crystal; space group; case; functional; energy relative to the unstrained structure [meV per atom]; σ_uniaxial (tensile > 0) [GPa]
ordered HgSe0.8Te0.2; I-4m2; +1% uniaxial strain along [001]; LDA; 0.195; 0.221